Calculated properties

crystal	symmetry	case	method	remark	minimum stable charge q$_{min}$ [e]
ordered Sc$_{0.125}$Al$_{0.875}$N	Cm	Au$_\text{i}$ defect, ordered alloy	r²SCAN with HSE06 band edges	a lower state may be missing; a charge may not be stable; a further charge may be stable	-2
rhombohedral perovskite lanthanum aluminium oxide	-	Ag$_\text{i}$ defect	HSE06	a further charge may be stable; a lower state may be missing; the guest may have taken a host atom's site; this method missed its lab check	-1
α-trisilicon tetranitride	-	Ti$_\text{Si}$ defect, Wyckoff 6c, CN = 4 (N), d$_{avg}$ = 1.74 Å	r²SCAN with HSE06 band edges	a charge may not be stable; the carriers may be the host's own; this method missed its lab check	-3
zinc-blende ZnS	F$\bar{4}$3m	Pd$_\text{Zn}$ defect	HSE06	a charge may not be stable	-2
HfSiO4	I41/amd	Bi on Si's site	HSE06	a further charge may be stable; the carriers may be the host's own; a charge may not be stable; this method missed its lab check	-5
hexagonal lanthanum sesquioxide	-	Co$_\text{La}$ defect	HSE06	a further charge may be stable; this method missed its lab check	-3